gas-phase dissociative electron attachment e⁻ + AlBr3(PMe3) → AlBr3⁻ + PMe3 by PBE0-D3(BJ)//ωB97X-D3(BJ) (remark: not checked against measurements) -> Eth (thermochemical, 0 K) 0.11 eV
the gas-phase dissociative ionization e⁻ + TiCl4(NCMe) → TiCl4⁺ + MeCN + 2 e⁻, NCMe: acetonitrile by B2GP-PLYP-D3(BJ)//ωB97X-D3(BJ) (remark: not checked against measurements) -> Eth (thermochemical, 0 K) 11.70 eV
gas-phase dissociative ionization e⁻ + P(tBu) → P + tBu⁺ + 2 e⁻ by CCSD(T)//ωB97X-D3(BJ) (remark: not checked against measurements) -> Eth (thermochemical, 0 K) 9.18 eV
gas-phase ion-pair formation e⁻ + Ga(C5Me5)Me → Ga(C5Me5)⁺ + CH3⁻ + e⁻ by ωB97M-V//ωB97X-D3(BJ) (remark: not checked against measurements; a structure keeps a stray imaginary mode) -> Eth (thermochemical, 0 K) 7.45 eV